Computed values

ωB97M-V with measured sublimation enthalpies and rev-vdW-DF2's formation energy of the solid run on the reaction TiCl4(g) + 4 SiH2I2(g) → TiSi2(s) + 2 SiI2(g) + 4 HCl(g) + 4 HI(g) (remark: this method missed its lab check) finished: enthalpy of reaction at 298 K = 7.05 eV
ωB97M(2) with measured sublimation enthalpies run on reaction Ru(C2H5)Cp(CO)2(g) + 8 O2(g) → Ru(s) + 9 CO2(g) + 5 H2(g) (remark: the same calculation in ωB97M-V missed its lab check) finished: enthalpy of reaction at 298 K = -33.48 eV